GaMgSbSe (Pmn21), donors: 5, acceptors: 5, bias: 0.3 by HSE06 with spin-orbit coupling → computed excess of its least direct gap over that gap 0.02 eV, density-of-states mass of the n side's electrons 0.49 mₑ